## Hg4TeSO8 (P2), sheet, 1 layer
rev-vdW-DF2 results
conduction band minimum below the vacuum level: 5.09 eV

## HgSr2AsSb(110) slab (Cmc21), 8.8 Å film
SCAN results
conduction band minimum below the vacuum level: 2.17 eV

## Ga2AlB2P5 (Cm), (010) surface, 7.1 Å film
r2SCAN results
conduction band minimum below the vacuum level: 4.44 eV

## ZnHfN2 (I-42d), (110) surface, 5.0 Å film
PBEsol results
conduction band minimum below the vacuum level: 2.70 eV

## Rb2HOBr(100) slab (P21/m), 13.1 Å film
PBEsol results
conduction band minimum below the vacuum level: 1.08 eV

## CdC4N2H4Cl2(100) slab (C2/m), 11.5 Å film
r2SCAN+SOC results
conduction band minimum below the vacuum level: 4.01 eV

## InCdSbS(11-20) slab (R3m), 4.4 Å film
HSE06 results
conduction band minimum below the vacuum level: 3.15 eV

## BiNiO4(110) slab (I41md), 9.5 Å film
r2SCAN results
conduction band minimum below the vacuum level: 6.55 eV

## KGeO6I (P312), (11-20) surface, 5.0 Å film
HSE06 results
conduction band minimum below the vacuum level: 4.03 eV

## CrPdO4(110) slab (I41md), 4.5 Å film
MGGAC results
conduction band minimum below the vacuum level: 6.19 eV

## Bi2S2Te (R-3m), atomically thin sheet, 1 layer
rVV10 results
conduction band minimum below the vacuum level: 5.21 eV

## BaCF(010) slab (C2/m), 4.3 Å film
r2SCAN results
conduction band minimum below the vacuum level: 1.07 eV

## PbF3, (001) thin film, about 9 Å thick, with Cl for the outermost F
MVS results
conduction band minimum below the vacuum level: 5.17 eV

## BaGeOsO6(11-20) slab (P312), 10.3 Å film
vdW-DF3-opt1 results
conduction band minimum below the vacuum level: 5.01 eV

## Rb2SrSn2Se4 (C2/m), (010) surface, 6.3 Å film
HISS results
conduction band minimum below the vacuum level: 2.57 eV

## Cd5S2Se2Te(010) slab (Cm), 8.6 Å film
PBEsol results
conduction band minimum below the vacuum level: 4.23 eV

## Eu2H3Br(11-20) slab (P-3m1), 7.9 Å film
HSEsol results
conduction band minimum below the vacuum level: 1.26 eV

## KHO (P21/c), (010) surface, 5.9 Å film
PBEsol results
conduction band minimum below the vacuum level: 0.95 eV

## SnMgSi2O6 (R3), atomically thin sheet, 3 layers
LDA results
remark: doubtful
conduction band minimum below the vacuum level: 1.12 eV

## CdGePAs (Cc), (010) surface, 4.1 Å film
N12 results
conduction band minimum below the vacuum level: 4.05 eV

## MoTe2 (molybdenum(IV) telluride), atomically thin sheet
HSE06 results
conduction band minimum below the vacuum level: 3.63 eV

## stishovite (silicon dioxide), (001)-oriented surface, 9.4 Å film
r2SCAN+D3(BJ) results
conduction band minimum below the vacuum level: 3.60 eV
observed: SiO2 (phase not stated): electron affinity = 0.9 eV

## Tl2ZrBr6, (001) film, about 12 Å thick (on the ordered crystal's own axes), with I for the outermost Br
LDA results
conduction band minimum below the vacuum level: 4.11 eV

## GaRb4I5(100) slab (I4), 5.6 Å film
SG4 results
conduction band minimum below the vacuum level: 2.06 eV

## Ga3In2N3As2(010) slab (Cm), 7.2 Å film
r2SCAN+D3(BJ)-ATM results
conduction band minimum below the vacuum level: 4.15 eV

## ZnRe2O8 (zinc perrhenate) (P-3m1), atomically thin sheet, 2 layers
r2SCAN+D3(BJ) results
conduction band minimum below the vacuum level: 4.84 eV

## Sc2CS(11-20) slab (P63/mmc), 6.8 Å film
r2SCAN results
conduction band minimum below the vacuum level: 3.04 eV

## ordered Sc0.5Al0.5N, (001) thin film, about 8 Å thick ({100} on the underlying cubic axes), with Y for the outermost Sc
HSE12 results
conduction band minimum below the vacuum level: 1.52 eV

## AlPrH6(11-20) slab (R-3m), 6.3 Å film
PBEsol results
conduction band minimum below the vacuum level: 4.13 eV

## La2TaN3O (Immm), (100) surface, 4.0 Å film
HISS results
conduction band minimum below the vacuum level: 1.09 eV

## Al2InSb3(100) slab (C2), 6.7 Å film
PBEsol+D3 results
conduction band minimum below the vacuum level: 4.56 eV

## PbAt2 (P63mc), atomically thin sheet, 2 layers
mBEEF results
conduction band minimum below the vacuum level: 3.98 eV